First-principles data

When rocksalt HgS is calculated with PET-OMAD-S (machine-learned potential) (remark: doubtful: it includes the strain energy of another functional's geometry), the energy relative to the P3221 structure is 113.7 meV/atom.